First-principles data

[G₀W₀@r2SCAN, plus r2SCAN's shift by spin-orbit coupling] beta-CdTeO3, geometry optimized with r2SCAN: computed smallest direct band-gap energy E_g,dir = 4.42 eV
[r2SCAN+rVV10] rock salt SrO in Fm-3m, no. 225: computed smallest direct band-gap energy E_g,dir = 3.82 eV [measured: smallest direct gap 5.79 eV (NaCl type, single crystal, 2 K, direct gap at X point)]